First-principles data

crystal; case; experiment; method; B0 [GPa]
fcc Nd; non-spin-polarized; Nd (P63/mmc): bulk modulus = 32.7 GPa (298 K, isothermal); PBE; 35